Simulation summary

We ran r2SCAN on Er3 Fe1 Ge3 [Cmcm, No. 63] and found that its nearest neighbours (Fe–Ge) is 2.51 Å, its nearest neighbours (Ge–Ge) is 2.66 Å and its nearest neighbours (Er–Ge) is 2.90 Å.
When ZrRh4In3 [I4/mmm] is calculated with r2SCAN, the nearest neighbours (Rh–In) is 2.79 Å and the nearest neighbours (Zr–Rh) is 2.79 Å.
We ran r²SCAN+rVV10 on Fr1 Pd1 Te1 [C2/m, No. 12] and found that its nearest neighbours (Pd–Te) is 2.60 Å and its nearest neighbours (Fr–Pd) is 3.48 Å.
We ran r2SCAN on As1 Ni1 Sc1 [Pnma, No. 62] and found that its nearest neighbours (Ni–As) is 2.41 Å and its nearest neighbours (Sc–As) is 2.72 Å.
We ran r²SCAN+rVV10 on C10H10AgBF4N4S [P21212] and found that its nearest neighbours (C–H) is 1.08 Å, its nearest neighbours (C–N) is 1.33 Å, its nearest neighbours (B–F) is 1.40 Å, its nearest neighbours (C–S) is 1.81 Å and its nearest neighbours (Ag–N) is 2.29 Å.
We ran r2SCAN on Al7 Cu5 Zr1 [Imm2, No. 44] and found that its nearest neighbours (Cu–Al) is 2.46 Å, its nearest neighbours (Cu–Cu) is 2.51 Å and its nearest neighbours (Zr–Al) is 2.93 Å.
When Al2 Pt3 Rh1 [Pmc21, No. 26] is calculated with r2SCAN, the nearest neighbours (Rh–Al) is 2.52 Å and the nearest neighbours (Pt–Al) is 2.54 Å.
We ran r²SCAN+rVV10 on K3 S3 Sc1 [C2/m, No. 12] and found that its nearest neighbours (Sc–S) is 2.38 Å and its nearest neighbours (K–S) is 3.00 Å.
When C1 Ga1 Ta1 Ti1 [P63mc, No. 186] is calculated with r2SCAN, the nearest neighbours (Ti–C) is 2.11 Å, the nearest neighbours (Ta–C) is 2.18 Å and the nearest neighbours (Ti–Ga) is 2.79 Å.
We ran r²SCAN+rVV10 on C20H20O6 [P-1, No. 2] and found that its nearest neighbours (H–O) is 1.02 Å, its nearest neighbours (C–H) is 1.08 Å, its nearest neighbours (C–O) is 1.23 Å and its nearest neighbours (C–C) is 1.38 Å.
When Mn1 Mo1 Nb2 [Fm-3m, No. 225] is calculated with r2SCAN, the nearest neighbours (Nb–Mn) is 2.73 Å and the nearest neighbours (Nb–Mo) is 2.73 Å.
We ran r2SCAN on Cs2 I1 O6 Rb3 [C2/m, No. 12] and found that its nearest neighbours (I–O) is 1.91 Å, its nearest neighbours (Rb–O) is 2.78 Å and its nearest neighbours (Cs–O) is 2.89 Å.
When Mg4 Sc1 Y1 [C2/m, No. 12] is calculated with r2SCAN, the nearest neighbours (Mg–Mg) is 3.09 Å, the nearest neighbours (Sc–Mg) is 3.23 Å and the nearest neighbours (Y–Mg) is 3.30 Å.
When Au1 Np1 Te3 Tl1 [P21/m, No. 11] is calculated with r²SCAN+rVV10, the nearest neighbours (Au–Te) is 2.77 Å, the nearest neighbours (Np–Te) is 3.06 Å and the nearest neighbours (Tl–Te) is 3.43 Å.
When Ag1 Se2 V1 [Pbcm, No. 57] is calculated with r2SCAN, the nearest neighbours (Ag–Se) is 2.49 Å and the nearest neighbours (V–Se) is 2.52 Å.
When olivine iron germanium sulfide is calculated with r2SCAN, the nearest neighbours (Ge–S) is 2.22 Å and the nearest neighbours (Fe–S) is 2.40 Å.
When Ce1 Np2 S6 Tl2 [C2/m, No. 12] is calculated with r²SCAN+rVV10, the nearest neighbours (Ce–S) is 2.77 Å, the nearest neighbours (Np–S) is 2.77 Å and the nearest neighbours (Tl–S) is 3.23 Å.
We ran r²SCAN+rVV10 on Ag1 Ca1 Cl6 Cs2 [P4/mmm, No. 123] and found that its nearest neighbours (Ag–Cl) is 2.51 Å, its nearest neighbours (Ca–Cl) is 2.63 Å and its nearest neighbours (Cs–Cl) is 3.64 Å.
We ran r²SCAN+rVV10 on In1 Mn1 Sc1 Se3 [P21/m, No. 11] and found that its nearest neighbours (Mn–Se) is 2.48 Å, its nearest neighbours (Sc–Se) is 2.65 Å and its nearest neighbours (In–Se) is 3.07 Å.
We ran r²SCAN+rVV10 on Ge1 Rb4 S4 [P42/nmc, No. 137] and found that its nearest neighbours (Ge–S) is 2.23 Å and its nearest neighbours (Rb–S) is 3.34 Å.
When Mn4 Nb1 Sc1 [R3m, No. 160] is calculated with r2SCAN, the nearest neighbours (Mn–Mn) is 2.50 Å, the nearest neighbours (Sc–Mn) is 2.87 Å and the nearest neighbours (Nb–Mn) is 2.96 Å.
When Ga2 Mg1 Ru2 [P4/mbm, No. 127] is calculated with r2SCAN, the nearest neighbours (Ru–Ga) is 2.54 Å and the nearest neighbours (Mg–Ru) is 2.63 Å.
When Fe1 Rh4 V4 [I4/mmm, No. 139] is calculated with r2SCAN, the nearest neighbours (V–Fe) is 2.59 Å and the nearest neighbours (V–Rh) is 2.62 Å.
When Ag1 Br8 Cs3 Mg2 [P-3m1, No. 164] is calculated with r²SCAN+rVV10, the nearest neighbours (Mg–Br) is 2.43 Å, the nearest neighbours (Ag–Br) is 2.84 Å and the nearest neighbours (Cs–Br) is 3.44 Å.
When Co2 Ge1 Mg2 [P4/mbm, No. 127] is calculated with r2SCAN, the nearest neighbours (Co–Co) is 2.23 Å, the nearest neighbours (Co–Ge) is 2.32 Å and the nearest neighbours (Mg–Co) is 2.70 Å.
When Ba4Y2Cu5O14 [Cm] is calculated with r2SCAN, the nearest neighbours (Cu–O) is 1.78 Å, the nearest neighbours (Y–O) is 2.30 Å and the nearest neighbours (Ba–O) is 2.70 Å.
We ran r²SCAN+rVV10 on Ba2 Cu3 Mg1 Sb4 [P-4m2, No. 115] and found that its nearest neighbours (Cu–Sb) is 2.65 Å, its nearest neighbours (Mg–Sb) is 2.82 Å and its nearest neighbours (Ba–Sb) is 3.57 Å.
We ran r2SCAN on Ga1 In2 La1 [P4/mmm, No. 123] and found that its nearest neighbours (In–In) is 3.25 Å and its nearest neighbours (La–Ga) is 3.25 Å.
When Cu7 Zn3 [C2/m, No. 12] is calculated with r2SCAN, the nearest neighbours (Cu–Zn) is 2.53 Å and the nearest neighbours (Cu–Cu) is 2.55 Å.
When AgMnF4 [I41md] is calculated with r²SCAN+U, the nearest neighbours (Mn–F) is 1.84 Å and the nearest neighbours (Ag–F) is 2.27 Å.
When Li6PS5At [Cc] is calculated with r2SCAN, the nearest neighbours (P–S) is 2.05 Å, the nearest neighbours (Li–S) is 2.34 Å and the nearest neighbours (Li–At) is 3.04 Å.
We ran r2SCAN on Mn4CuAlC2 [P-6m2] and found that its nearest neighbours (Mn–C) is 1.97 Å, its nearest neighbours (Mn–Cu) is 2.62 Å and its nearest neighbours (Mn–Al) is 2.67 Å.